Task: estimate the optB88-vdW//rev-vdW-DF2 result for the conversion of adsorbed Ir(CO)3 and adsorbed AlH3Cl into adsorbed IrH(CO)3 and adsorbed AlH2Cl on Al/Ir-terminated IrAl(110) (remark: the same calculation in rev-vdW-DF2 missed its lab check; a bond is so stretched that an adsorbate may be little more than its pieces).
Answer: activation energy relative to the separately adsorbed reactants 0.83 eV

Q: What does HSE give for interstitial H in amorphous In-Ga oxide (In:Ga = 2:1) (mean over samples, Fermi level at the conduction band minimum, against ½H2) (remark: a learned potential made the glass; not checked against measurements)?
A: The formation energy at the most stable site in charge state +1 is -1.30 eV and the defect formation energy at the lowest-energy site (q = -1, only the hydride counted for q = -1) is 0.95 eV.

Q: What does scalar-relativistic ωB97M-V give for an isolated neutral Na–Cs atom pair (lowest state found, impact parameter b = 0, vs. E_cm) (remark: not checked against measurements)?
A: The minimum approach distance at an energy of 1 eV is 2.425 Å, the minimum approach distance at an energy of 3 eV is 2.102 Å, the minimum approach distance at an energy of 10 eV is 1.725 Å, the minimum approach distance at an energy of 30 eV is 1.378 Å, the minimum approach distance at an energy of 100 eV is 1.023 Å and the minimum approach distance at an energy of 300 eV is 0.772 Å.

Q: What does DD-PBE0 on HSE06 geometries give for interstitial C in monoclinic ZrO2 in P21/c (charge +3, spin 1/2, about C1 symmetry, nucleus: O with 1 C at 1.39 Å and 3 Zr at 2.26 to 2.32 Å, 1.39 Å from the atom with the most spin) (remark: this charge is never the stable one)?
A: The ¹⁷O isotropic hyperfine coupling constant is -23.1 MHz, the electron–nuclear dipolar coupling constant T for ¹⁷O (A∥ = A_iso + 2T) is -13.5 MHz, the electric quadrupole interaction constant eQV_zz/h of O-17 is -7.52 MHz and the atomic spin population (Voronoi partitioning) is 0.074 electrons.

Task: estimate the RPBE//rev-vdW-DF2 result for the reaction 3/2 [RhCl(CO)2]2(g) + 11/2 SiH3N(CH3)2(g) → Rh3Si4(s) + 11/2 CH3NCH2(g) + 3/2 SiCl2(g) + 6 CO(g) + 11 H2(g) (remark: this method missed its lab check, putting depositions too far uphill).
Answer: electronic energy of reaction 6.58 eV, Gibbs free energy change at 200 °C for gaseous reactants and products each at 1 bar -5.55 eV, Gibbs free energy change at 300 °C for gaseous reactants and products each at 1 bar -7.71 eV and Gibbs free energy change at 400 °C for gaseous reactants and products each at 1 bar -9.89 eV

Task: estimate the r2SCAN+rVV10//rev-vdW-DF2 result for Al3Hf4 in P6/mmm.
Answer: E_f -0.45 eV per atom

Task: estimate the PBEsol on HSE06 geometries result for the vacancy–magnesium complex (V_O–Mg_Ga) in β-Ga2O3 (charge 0, spin 1/2, on the O site with 3 Ga at a mean 1.91 Å and the Ga site with 6 O at a mean 2.00 Å, about C1 symmetry, nucleus: O with 3 Ga at 1.85 to 1.91 Å, 3.47 Å from the atom with the most spin) (remark: this charge is never the stable one).
Answer: ¹⁷O isotropic hyperfine coupling constant -19.8 MHz, electron–nuclear dipolar coupling constant T for ¹⁷O (A∥ = A_iso + 2T) -1.68 MHz, electric quadrupole interaction constant eQV_zz/h of O-17 6.84 MHz and atomic spin population (Voronoi partitioning) 0.018 electrons

Task: estimate the HSE result for C on O's site next to a vacancy of O in HfO2 in Pca21 (charge -1, spin 1/2, on the O site with 3 Hf at a mean 2.10 Å and the O site with 4 Hf at a mean 2.18 Å, about C1 symmetry, nucleus: Hf with 6 O at 2.09 to 2.29 Å and 1 C at 2.13 Å, 6.33 Å from the atom with the most spin) (remark: this charge is never the stable one; the electron may be partly the host's own).
Answer: atomic spin population (Voronoi partitioning) 0.019 electrons, PAW-sphere s spin population of the atom 0.001 electrons, spin-up minus spin-down p occupation in the atom's PAW sphere 0.001 electrons and d-orbital spin population in the atom's PAW sphere 0.016 electrons

Q: What does HSE06-D3(BJ)//r2SCAN+rVV10 give for the etch step F2(g) → F (near the surface, with no covalent bond to it) + F (on the site's own Si), with none of the surface's bonds parted, where F isn't free, but shares its unpaired electron with O, 2.1 Å away (the first reaction of F2 near the Si-O back bond of (*O)3SiF) on α-cristobalite SiO2(101) with 4.9 single silanols per nm² (1.63 nm² cell) (remark: r2SCAN+rVV10 missed its lab check on barriers; a lower path may exist; a spin crossing wasn't calculated; another bond may react more easily; its electronic state is in doubt)?
A: The transition-state energy relative to the final state, E_TS − E_FS is 1.10 eV.

Task: estimate the rev-vdW-DF2 result for Rh(acac)(CO) adsorbed on Rh(211) (acac: acetylacetonate).
Answer: shortest adsorbate-surface Rh-Rh bond length 2.62 Å, smallest bond length between C of the adsorbate and Rh of the surface 2.00 Å, smallest bond length between O of the adsorbate and Rh of the surface 2.00 Å, longest C–C bond in the adsorbed species 1.51 Å, r_max(C–O), adsorbate-internal bonds 1.32 Å and intramolecular Rh–O bond length of the adsorbed species 2.14 Å

Task: estimate the DD-RSH-CAM result for boron incorporated on the sulfur sublattice (B_S) in ordered GeSe0.75S0.25 in P-1 (ordered alloy).
Answer: highest stable charge q 1 e and minimum stable charge state -3 e

Task: estimate the r2SCAN+rVV10 result for the etch step HF(g) → F (on 1 Ag) + H (on 3 Ag) (HF breaking its H-F bond) on bare Ag(111) (1.15 nm² cell) (remark: not checked against measurements).
Answer: adsorption energy of the unreacted molecule (negative = exothermic) -0.21 eV and reaction energy from the separated reactants to the product 0.36 eV

Q: What does PBEsol ΔSCF on r2SCAN+rVV10 geometries give for an Al atom (bonded to 2 C and Cl) of gaseous chlorodiethylaluminium (AlEt2Cl) (free molecule) (remark: its lab check passed, but lacked some of these elements; its calibration, in a metal, may not carry over)?
A: The Al 2p3/2 core-electron binding energy (CEBE) relative to vacuum after calibration to a single measured line is 80.01 eV.

Task: estimate the HSE result for O_i in a-InGaZnO4 (settles as a peroxide anion when the defect charge is 0, O coordination 1.84 Å (Ga) and 2.18 Å (In), partner O coordination 1.98 and 2.02 Å (both Zn)) (remark: a learned potential made the glass; not checked against measurements, and a related check on crystals missed; a single hole may be bound too weakly; one site in one model).
Answer: (−/0) defect level below the bottom of the conduction band 0.65 eV, (2−/−) defect level below the bottom of the conduction band 1.34 eV, acceptor ionization energy (−/0) 2.00 eV and (2−/−) defect level above the top of the valence band 1.32 eV

Q: What does HSE06 on r2SCAN+rVV10 geometries give for polar orthorhombic ZrO2 (space group 29) with a cation-site Ce fraction of 6.25% ((111) film, +2% epitaxial strain, one Zr30Ce2O64 SQS supercell) (remark: not checked against measurements)?
A: The calculated energy band gap (counting any defect levels) is 3.90 eV.

Task: estimate the r2SCAN+rVV10 result for the reaction C2H5* → C2H5(g) (desorption of a radical) at a surface As atom on otherwise pristine GaAs(001)-(2×4)β2 (a neighbouring As bears nothing, the dimer is a top one, 2.55 nm² cell) (remark: not checked against measurements).
Answer: energy change on desorption 1.34 eV

Q: What does r2SCAN on HSE06 geometries give for a zirconium interstitial defect (Zr_i) in Si (charge +2, spin 1, about C3v symmetry, nucleus: Si with 4 Si at 2.35 Å, 6.12 Å from the atom with the most spin, mean of 6 alike)?
A: The atomic spin population (Voronoi partitioning) is 0.009 electrons.

Q: What does GGA-PBEsol give for off-center Cl on the Ni site in Ni3Si in Pm-3m (remark: not checked against measurements)?
A: The defect formation energy relative to the lowest-energy Cl site at the Ni-rich limit where a native defect becomes spontaneous is 1.85 eV, the defect formation energy relative to the lowest-energy Cl site at the Si-rich limit where a native defect becomes spontaneous is 0.00 eV and the ΔE_f relative to the most stable Cl site (midpoint chemical potentials) is 0.65 eV.

Task: estimate the PBEsol + Boltzmann transport result for LaPd in Cmcm (remark: the same calculation in r2SCAN missed its lab check).
Answer: a-axis electron mean free path at 295 K, ρλ/ρ_ph 6.09 nm, electron mean free path in the b direction at 295 K, as the ρλ product over the electron-phonon resistivity 6.10 nm, EMFP at 295 K, ∥ c (ρλ product / phonon-limited resistivity) 5.83 nm, a-axis electron mean free path at 295 K (current-weighted average) 6.49 nm, λ_e along b (current-weighted, T = 295 K) 6.35 nm and c-axis electron mean free path at 295 K (current-weighted average) 6.04 nm

Q: What does PBEsol ΔSCF on r2SCAN geometries give for the vacancy–silicon complex (V_N–Si_Al) in AlN (charge 0, atom: Si with 3 N at 1.82 to 1.85 Å, part of the defect) (remark: such values missed their lab check; the frozen core may make Si's shifts 10 to 20% too large)?
A: The Si 2p binding energy minus that of silicon substituting for aluminum in charge state +1 is -2.04 eV.

Task: estimate the r2SCAN+rVV10 result for the reaction C2H2(g) → C2H2* (addition to dangling bonds; one C atom bonds to each site) at neighbouring atoms of two dimers in one row (bare Ge and bare Ge) on clean (001) surface of silicon with 2×1 periodicity (2.36 nm² supercell) (remark: a state with two lone dangling bonds may have a lower, spin-polarized form).
Answer: r(C-Ge) of the shorter of the two newly formed bonds in the final state 1.99 Å and newly formed C-Ge bond length in the product (longer of two) 2.00 Å

Task: estimate the B2GP-PLYP-D3(BJ)//ωB97X-D3(BJ) result for the gas-phase dissociative ionization e⁻ + Sn(CH2tBu)Cl3 → SnCl3⁺ + CH2tBu + 2 e⁻ (remark: not checked against measurements).
Answer: thermodynamic threshold (T = 0 K) 11.58 eV

Q: What does r²SCAN give for Mo self-diffusion along the coincidence interface of Mo(001) with TiN(001) (matched at 8:9 surface cells, rotated by 45°, TiN strained by -0.7% and -0.7%) (remark: this method missed its lab check; an idealized interface)?
A: The E_f(V_Mo) is 0.44 eV and the Mo self-interstitial formation energy is 1.94 eV.

Q: What does HSE give for Si on Ga's site next to interstitial H in zinc-blende GaP in F-43m (in its lowest form at each charge) (remark: the pair may not be bound; not checked against measurements)?
A: The hydrostatic strain-induced shift in formation energy for charge state q = +2 at ΔV/V = -1.5%, with E_F at the valence band maximum is 79 meV, the hydrostatic strain-induced shift in formation energy for charge state q = +2 at ΔV/V = +1.5%, with E_F at the valence band maximum is -77 meV, the E_f(ε) − E_f(0) for charge state q = +2 with E_F at the VBM, biaxial strain ε = -2% in the (001) plane, most favorable orientation is 244 meV, the E_f(ε) − E_f(0) for charge state q = +2 with E_F at the VBM, biaxial strain ε = +2% in the (001) plane, most favorable orientation is 110 meV, the strain-induced shift in formation energy for the lowest-energy defect orientation, uniaxial stress along [110], -1% strain, q = +2, E_F = E_VBM is 133 meV and the strain-induced shift in formation energy for the lowest-energy defect orientation, uniaxial stress along [110], +1% strain, q = +2, E_F = E_VBM is 2 meV.